DFT results

Formula	Symmetry	Case	Theory	Remark	Result
tetragonal Hf3ZnAl2	P4/mmm	-	PET-MAD-S 1.6 (machine-learned potential)	-	lowest optical phonon at the zone centre (negative if imaginary) 79.21 cm⁻¹
cubic TlRbSe	F-43m	-	DFT (PBEsol)	-	static permittivity 11
rhombohedral ordered Sc0.25In0.25Al0.5N	R3m	-	GAM	-	shear modulus (Hill average) 103.9 GPa; Young's modulus (Hill average) 264.5 GPa; elastic constant C11 361.8 GPa; elastic constant C12 136.3 GPa; elastic constant C13 78.85 GPa
monoclinic ordered ReS1.25Se0.75	Cm	-	optB88-vdW	doubtful: the cells may differ in a second way, such as a distortion that only some of them made, so their differences needn't come from the stated change	density of states within about 0.4 eV of the Fermi level 0.304 states/eV per atom
monoclinic Y6P3TeS2	C2/m	-	HSE06 hybrid DFT	-	density of states within about 0.4 eV of the Fermi level 0.287 states/eV per atom; energy of mixing from Y2PTe and Y2PS in the R-3m structure 33.34 meV/atom
tetragonal NaAgCdSiTe4	I-4	-	HSE06 hybrid DFT	-	energy of formation -0.5 eV per atom
Cd3MgSTe3	R3m	-	r2SCAN meta-GGA	-	volume 32 Å³ per atom
monoclinic K2CaSn2S4	C2/m	(100) biaxial strain, ε = +1.2%	DFT (PBEsol)	without LO-TO splitting	top optical phonon 311 cm⁻¹
cubic Ta3Ru	Fm-3m	-	DFT-LDA	-	computed band gap 0.0 eV
tetragonal YScV2O8	I-4	(001) biaxial strain, ε = -1.5%	DD-r2SCANH	-	computed band gap 4.6 eV
monoclinic ordered CdGeAs0.5P1.5	C2	uniaxially strained by +2% along [100]	vdW-DF-cx	-	energy relative to the unstrained cell 2.048 meV/atom; uniaxial stress, positive in tension 1.400 GPa
InMnSn	P4/nmm	-	r2SCAN meta-GGA	-	net moment 1.2 μB per atom